Calculated properties

Q: What does PET-MAD-S 1.6 (machine-learned potential) give for Cl_Se in ordered ScSe0.5S0.5 in P63/mmc (sublattice concentration 1/8)?
A: The substitution energy E_sub is 0.70 eV.

Task: estimate the HSE06 result for Lu_Y in double perovskite Ba2O6SbY in Fm-3m (sublattice concentration 1/4).
Answer: substitution energy E_sub 0.09 eV

Q: What does PET-OMAD-S (machine-learned potential) give for Tl_Ga (4-fold site) in Ga3Ni4SnSr2 in C222 (sublattice concentration 1/9)?
A: The substitution energy E_sub is 0.80 eV.

Q: What does r2SCAN give for Ni_Li in Ba2Li2S5Zr in C2/m (sublattice concentration 1/6)?
A: The substitution energy E_sub is 2.13 eV.